First-principles data

cubic Al3BN4 (space group P-43m, cubic) (at 4.5 GPa) was studied in PBEsol (remark: without LO-TO splitting), where its highest zone-center phonon equals 771 cm-1.
triclinic Ba4Si3GeO12 (space group P1, triclinic) was studied in HSE06, where its transverse speed of sound in a polycrystal equals 2.572 km/s and its elastic Debye temperature equals 335.3 K.
monoclinic Rb2TiCl2I4 (space group C2/m, monoclinic) was studied in r²SCAN, where its density equals 3.986 g/cm³, its mean distance to the nearest neighbour equals 2.802 Å, its lattice constant a equals 12.86 Å, its lattice constant b equals 8.033 Å, its lattice constant c equals 6.498 Å and its β of the conventional cell equals 98.15 °.
Within LDA, hexagonal LuTeH (space group P-6m2, hexagonal) is found to have a formation energy of -1.18 eV/atom.